[harmonic transition-state theory on RPBE//rev-vdW-DF2] reaction Ru(MeCp)* + O* → Ru(cyclo[C(CH2)CHCHCHCH])* + OH* on Ru(0001) (remark: no saddle was found on the path): log10 of the forward rate constant in s⁻¹ (200 °C, per site at unit coverages) = -3.0, log10 of the forward rate constant in s⁻¹ (300 °C, per site at unit coverages) = -0.2, log10 of the forward rate constant in s⁻¹ (400 °C, per site at unit coverages) = 1.9, log10 of the backward rate constant in s⁻¹ (300 °C, per site at unit coverages) = 10.1
[harmonic transition-state theory on rev-vdW-DF2] the reaction CHCCH* → CHC* + CH* on Mo(110) (remark: this method missed its lab check on barriers): log10 of the forward rate constant in s⁻¹ (200 °C) = 7.9, log10 of the forward rate constant in s⁻¹ (300 °C) = 8.9, log10 of the forward rate constant in s⁻¹ (400 °C) = 9.5, log10 of the backward rate constant in s⁻¹ (300 °C, per site at unit coverages) = 1.5